DFT results

At the WC level, Nb3Ta3As2P4 (space group Cm, No. 8) shows a calculated band-gap energy of 0.00 eV. According to r2SCAN, a (0 1 0)-oriented surface of Ga6WTi (space group C2/m, No. 12) (film 5.7 angstroms in thickness) (remark: doubtful: it includes the strain energy of another functional's geometry) has an E_surf of 1.51 J/m^2. According to LDA, a (1 0 0)-oriented surface of lithium calcium silicate (space group I-42m, No. 121) (film 10.1 angstroms in thickness) (remark: doubtful: the cell may not be fully relaxed) has an E_vac − E_CBM of 3.23 eV. At the LDA level, a (1 0 0)-oriented surface of WGeSi (space group I4mm, No. 107) (film 6.6 angstroms in thickness) shows a DOS near E_F (about ±0.2 eV) of 0.760 states/eV per atom.